DFT results

formula, system, method, remark, "E_a for the wall step through the defect, easier direction [eV]", "migration barrier for the domain-wall step through the defect, harder direction [eV]", "overall activation energy for the domain wall to cross the defect, easier direction [eV]", "E_a for domain-wall motion past the defect (overall, hard direction) [eV]", clean-wall barrier for an equal wall area [eV]
Ti in place of Hf at the 180° domain wall on (010) in polar orthorhombic (Pca21) HfO2, "with the tetragonal pattern reversed and the polar layers in register, which is locally Pbca, charge 0, defect at (0, 0, 0) of the non-polar parent's cell, one defect per 53 Å² of wall, wall moving with oxygen crossing the cation plane", LDA on r²SCAN+rVV10 geometries, not checked against measurements, 0.718, 0.749, 0.881, 0.888, 0.840